RPBE//rev-vdW-DF2 gives the reaction Ti(CH3CH(CH3)O)4(g) + 3 Al(CH3)3(g) → Al3Ti(s) + 4 CH3C(CH3)O(g) + 3 CH3CCH(g) + 19/2 H2(g) (remark: this method missed its lab check, putting depositions too far uphill) an electronic reaction energy ΔE_r of 12.98 eV, a Gibbs free energy change at 200 °C for gaseous reactants and products each at 1 bar of 3.65 eV, a Gibbs free energy change at 300 °C for gaseous reactants and products each at 1 bar of 2.11 eV and a Gibbs free energy change at 400 °C for gaseous reactants and products each at 1 bar of 0.56 eV.
DFT (PBEsol) gives a random distribution of Al on the Ru sublattice of Ru (P63/mmc) (6.2 defects per 100 lattice sites) a density of 12.0 g/cm^3 and a (V − V_perfect)/V_perfect at equal number of lattice sites (uncertainty ≥ 0.5 pp) of 0.4 %.
B2GP-PLYP-D3(BJ)//ωB97X-D3(BJ) predicts that the gas-phase ion-pair formation e⁻ + AlH2(nPr) → AlH(nPr)⁺ + H⁻ + e⁻ (remark: not checked against measurements) has a thermodynamic threshold energy at 0 K of 9.23 eV.
r²SCAN+rVV10 predicts that ClF3 on freestanding 1L-MoS2 (molecular adsorption, coverage 0.72 nm⁻²) has a deformation energy of the surface of 0.01 eV, an E_def(adsorbate) of 0.03 eV, an interaction term of the adsorption energy, with adsorbate and surface in their deformed geometries of -0.42 eV, a non-local van der Waals contribution to the adsorption energy of -0.19 eV, a ΔZPE_ads of 0.01 eV and a highest harmonic ν̃ of the adsorbate of 644 1/cm.
r²SCAN+rVV10 on rescaled r²SCAN geometries predicts that a chlorine interstitial defect in CoAl (Pm-3m) (1 bar Cl2 atmosphere, in the absence of compound formation) (remark: not checked against measurements; run without spin, though r2SCAN would give the crystal moments; the small cell strains the interstitial, raising its energy) has a log10 of the chlorine solubility (atoms per host atom) at 100 °C of -107.2, a log10 of the chlorine solubility (atoms per host atom) at 400 °C of -61.4 and a log10 of the chlorine solubility (atoms per host atom) at 800 °C of -40.1.
r²SCAN+rVV10 predicts that a surface Ta atom (bonded to 5 N, and to Cl of the adsorbate; 0.7 Å below the adsorbate-free surface's top heavy atom) beside intact adsorbed SiMe3Cl on uncovered, distorted (100) face of TaN in its cubic phase (adsorbed at a surface density of 0.65 × 10¹⁴ per cm²) (remark: the thin slab distorts; the surface is metastable, as it has a lower form; at best metastable, as a reacted form is lower) has a minimum bond distance r_min(Ta–N) of 2.18 Å, a largest bond length d(Ta–N) of 2.28 Å and a Ta(surface)-Cl(adsorbate) bond distance of 2.73 Å.
PBEsol ΔSCF on r²SCAN+rVV10 geometries gives a surface Cu atom (bonded to 9 Cu, and to Ga of the adsorbate; level with the adsorbate-free surface's top heavy atom; one of 3 alike) beside reacted GaCl3 (split into ClGa (on Cu) and 2 × Cl (on Cu)) on clean Cu(111) (adsorbed at a surface density of 1.14 × 10¹⁴ per cm²) (remark: its lab check passed, but had no case like this; other products may be lower) a binding energy of the Cu 2p3/2 photoemission line (zero at the Fermi level, calibrated using one measured line) of 932.96 eV and a Cu 2p3/2 core-level shift with respect to the substrate line of 0.15 eV.
r²SCAN+rVV10 gives the band of the Si-H stretch of SiH bonded to three Si (one mode per cell) at the reacting site after the step SiH4(g) → SiH3* + H* (at neighbouring atoms of two dimers in one row (bare Si and bare Ge)) on Si(001)-2×1 surface without adsorbates (2.4 nm² per periodic cell) (remark: the product may have lower forms) a mean bond distance of the stretching bonds of 1.494 Å and a longitudinal Cartesian force constant between the bonded atoms of 15.9 eV/Å².